At the optB88-vdW level, As replacing Te (site 2 of 2) in NbWSe3Te (space group P3m1) (1 in 6) (remark: doubtful: it includes the strain energy of another functional's geometry) shows a substitutional energy of 0.6 eV.